DFT results

- gas-phase CH4 oxidative addition at (TMM)Ru(CO)2 forming (TMM)RuH(CH3)(CO)2, tmm: trimethylenemethane: ωB97X-D3(BJ) (remark: a species has a lower, rearranged form) ΔSr(T = 298 K, P = 1 bar) -127.1 J/(mol K), ΔZPE of reaction -4.7 kJ mol⁻¹
- gas-phase ligand-exchange reaction TaCl5 + SiH(CH3)3 → TaHCl4 + SiCl(CH3)3: ωB97X-D3(BJ) ΔSr(T = 298 K, P = 1 bar) 13.6 J/(mol K), ΔZPE of reaction -0.1 kJ mol⁻¹
- vapor-phase H2O addition to MoO2Br2 producing MoO(OH)2Br2: ωB97X-D3(BJ) ΔSr(T = 298 K, P = 1 bar) -149.1 J/(mol K), ΔZPE of reaction 8.2 kJ mol⁻¹
- the gas-phase reaction SiCl3(CH2CH2CH3) + SiH(OSiH3)3 → Si(OSiH3)3(SiCl2(CH2CH2CH3)) + HCl, second reactant: a molecular model of a hydride; surface modeled: silica: ωB97X-D3(BJ) ΔSr(T = 298 K, P = 1 bar) -40.6 J/(mol K), ΔZPE of reaction -5.8 kJ mol⁻¹
- bimolecular gas-phase O-transfer step from WO3 + CO to WO2 + CO2: ωB97X-D3(BJ) (remark: spin-contaminated) ΔSr(T = 298 K, P = 1 bar) -0.4 J/(mol K), ΔZPE of reaction 8.2 kJ mol⁻¹
- gas-phase conversion of SiHCl3 to SiH3SiHCl2 via silylation by SiH4 with release of HCl: ωB97X-D3(BJ) ΔSr(T = 298 K, P = 1 bar) 20.5 J/(mol K), ΔZPE of reaction -3.5 kJ mol⁻¹
- the gas-phase reaction Al(CH3)3 + SiH(OSiH3)3 → Al(Si(OSiH3)3)(CH3)2 + CH4, second reactant: a molecular model of a hydride; surface modeled: silica: ωB97X-D3(BJ) (remark: the new group bends back onto the metal, which a surface may not allow) ΔSr(T = 298 K, P = 1 bar) -30.0 J/(mol K), ΔZPE of reaction 5.1 kJ mol⁻¹
- the gas-phase protolysis ScCp3 + HCl → ScCp2Cl + CpH: ωB97X-D3(BJ) ΔSr(T = 298 K, P = 1 bar) 61.9 J/(mol K), ΔZPE of reaction 7.4 kJ mol⁻¹
- protolytic elimination of HF from WF6 + HCOOH to form W(HCOO)F5 in the gas phase: ωB97X-D3(BJ) ΔSr(T = 298 K, P = 1 bar) 4.8 J/(mol K), ΔZPE of reaction -9.2 kJ mol⁻¹
- gas-phase reaction HfI4 + SiH3NHSiH3 → Hf(N(SiH3)2)I3 + HI, second reactant: a molecular model of an imide bridge; surface modeled: silicon nitride: ωB97X-D3(BJ) (remark: the new group bends back onto the metal, which a surface may not allow) ΔSr(T = 298 K, P = 1 bar) -24.8 J/(mol K), ΔZPE of reaction -10.9 kJ mol⁻¹
- gas-phase conversion of SiBr4 to SiH3SiBr3 via silylation by SiH4 with release of HBr: ωB97X-D3(BJ) ΔSr(T = 298 K, P = 1 bar) 22.9 J/(mol K), ΔZPE of reaction -2.7 kJ mol⁻¹
- gas-phase ligand exchange Sc(MeCp)3 + AlH3 → ScH(MeCp)2 + AlH2(MeCp): ωB97X-D3(BJ) ΔSr(T = 298 K, P = 1 bar) 61.9 J/(mol K), ΔZPE of reaction -0.4 kJ mol⁻¹
- protolytic elimination of HF from TaF5 + HI to form TaF4I in the gas phase: ωB97X-D3(BJ) ΔSr(T = 298 K, P = 1 bar) 4.5 J/(mol K), ΔZPE of reaction 6.2 kJ mol⁻¹
- the gas-phase ligand exchange WO2Cl2 + AlI3 → WO2ClI + AlClI2: ωB97X-D3(BJ) ΔSr(T = 298 K, P = 1 bar) 16.9 J/(mol K), ΔZPE of reaction -0.1 kJ mol⁻¹
- gas-phase reaction RuCp2 + SiCl(OSiH3)3 → RuCpCl + Si(OSiH3)3(cyclo[CHCHCHCHCH]), second reactant: a molecular model of a chloride; surface modeled: silica: ωB97X-D3(BJ) ΔSr(T = 298 K, P = 1 bar) 35.8 J/(mol K), ΔZPE of reaction -3.0 kJ mol⁻¹
- protolytic ligand substitution of Zn(C2H5)2(g) with HN(CH3)2(g) that produces Zn(N(CH3)2)(C2H5)(g) and releases C2H6(g): ωB97X-D3(BJ) ΔSr(T = 298 K, P = 1 bar) -11.1 J/(mol K), ΔZPE of reaction -2.0 kJ mol⁻¹
- the gas-phase abstraction Al(C2H5)3 + CH3 → Al(CH3CH)(C2H5)2 + CH4: ωB97X-D3(BJ) ΔSr(T = 298 K, P = 1 bar) 0.8 J/(mol K), ΔZPE of reaction 7.0 kJ mol⁻¹
- protolytic elimination of HBr from SiBr4 + HCl to form SiBr3Cl in the gas phase: ωB97X-D3(BJ) ΔSr(T = 298 K, P = 1 bar) 13.4 J/(mol K), ΔZPE of reaction -0.4 kJ mol⁻¹
- the gas-phase reaction WF6 + cyclo[NHSiH2NHSiH2] → W(cyclo[NSiH2NHSiH2])F5 + HF, second reactant: a molecular model of a silazane ring of two Si; surface modeled: silicon nitride: ωB97X-D3(BJ) (remark: a structure keeps a stray imaginary mode) ΔSr(T = 298 K, P = 1 bar) -6.0 J/(mol K), ΔZPE of reaction -6.6 kJ mol⁻¹
- the gas-phase abstraction Rh(MeCp)(chd) + H → Rh(cyclo[C(CH2)CHCHCHCH])(chd) + H2, chd: 1,3-cyclohexadiene: ωB97X-D3(BJ) ΔSr(T = 298 K, P = 1 bar) 18.2 J/(mol K), ΔZPE of reaction -10.0 kJ mol⁻¹
- the gas-phase ligand exchange Ru(EtCp)(dmpd) + Al(CH3)3 → Ru(dmpd)(CH3) + Al(EtCp)(CH3)2, dmpd: 2,4-dimethylpentadienyl: ωB97X-D3(BJ) ΔSr(T = 298 K, P = 1 bar) 27.7 J/(mol K), ΔZPE of reaction -3.3 kJ mol⁻¹
- the gas-phase protolysis Ru(EtCp)(dmpd) + HCl → Ru(EtCp)Cl + Hdmpd, Hdmpd: 2,4-dimethyl-1,3-pentadiene, dmpd: 2,4-dimethylpentadienyl: ωB97X-D3(BJ) ΔSr(T = 298 K, P = 1 bar) 93.9 J/(mol K), ΔZPE of reaction 5.3 kJ mol⁻¹
- gas-phase protolysis IrCp(CO)2 + CH3OH → Ir(CH3O)(CO)2 + CpH: ωB97X-D3(BJ) ΔSr(T = 298 K, P = 1 bar) 21.2 J/(mol K), ΔZPE of reaction -3.1 kJ mol⁻¹
- the gas-phase protolysis MoF6 + HCOOH → Mo(HCOO)F5 + HF: ωB97X-D3(BJ) ΔSr(T = 298 K, P = 1 bar) 2.3 J/(mol K), ΔZPE of reaction -9.2 kJ mol⁻¹
- gas-phase conversion of TiBr4 to Ti(SiHCl2)Br3 via silylation by SiH2Cl2 with release of HBr: ωB97X-D3(BJ) ΔSr(T = 298 K, P = 1 bar) -0.7 J/(mol K), ΔZPE of reaction -7.0 kJ mol⁻¹
- gas-phase protolysis Ir(MeCp)(cod) + HCl → Ir(cod)Cl + MeCpH, MeCpH: 1-methylcyclopentadiene, cod: 1,5-cyclooctadiene: ωB97X-D3(BJ) ΔSr(T = 298 K, P = 1 bar) 57.7 J/(mol K), ΔZPE of reaction 7.5 kJ mol⁻¹
- vapor-phase SiCl2 insertion into a bond of HfI4 producing Hf(SiCl2I)I3: ωB97X-D3(BJ) (remark: the bond is only partly broken in the product) ΔSr(T = 298 K, P = 1 bar) -158.5 J/(mol K), ΔZPE of reaction 4.5 kJ mol⁻¹
- gas-phase ligand exchange Pt(MeCp)(CH3)3 + Si2H6 → PtH(MeCp)(CH3)2 + CH3SiH2SiH3: ωB97X-D3(BJ) ΔSr(T = 298 K, P = 1 bar) 16.0 J/(mol K), ΔZPE of reaction 3.0 kJ mol⁻¹
- gas-phase silylation Rh(C2H4)2(acac) + SiH4 → Rh(C2H4)2(SiH3) + Hacac, Hacac: acetylacetone (enol), acac: acetylacetonate: ωB97X-D3(BJ) ΔSr(T = 298 K, P = 1 bar) 59.6 J/(mol K), ΔZPE of reaction 4.3 kJ mol⁻¹
- gas-phase reaction MoO2Br2 + Si(OCH3)(OSiH3)3 → MoO2(OSi(OSiH3)3)Br + CH3Br, second reactant: a molecular model of a methoxy group; surface modeled: silica: ωB97X-D3(BJ) ΔSr(T = 298 K, P = 1 bar) -42.6 J/(mol K), ΔZPE of reaction -2.0 kJ mol⁻¹
- gas-phase silylation Rh(hfac)(CO)2 + Si2H6 → Rh(SiH3)(CO)2 + SiH3OC(CF3)(CHC(CF3)(O)), hfac: hexafluoroacetylacetonate: ωB97X-D3(BJ) ΔSr(T = 298 K, P = 1 bar) 47.0 J/(mol K), ΔZPE of reaction 1.5 kJ mol⁻¹
- gas-phase reaction MoCl5 + Si(NH2)(OSiH3)3 → Mo(NHSi(OSiH3)3)Cl4 + HCl, second reactant: a molecular model of an amino group on oxide; surface modeled: silicon oxynitride: ωB97X-D3(BJ) ΔSr(T = 298 K, P = 1 bar) -67.4 J/(mol K), ΔZPE of reaction -7.7 kJ mol⁻¹